formula & case & method & Br–Al internuclear separation for the bond holding it to the surface before the recoil is applied [Å] & Bader charge on the kicked Br atom before the kick [e] & mean Bader charge on the bonded Al neighbors before the kick [e] \\
\hline
initially bare Al(110), then modified (added Br: 2.2 per nm²) & recoil ejection of Br from the surface, kick along the outward normal to the Br atom, which has 1 Br-Al bond to the surface and is outermost, 0.90 nm² cell at 0 K & r²SCAN & 2.31 & -0.78 & 0.67 \\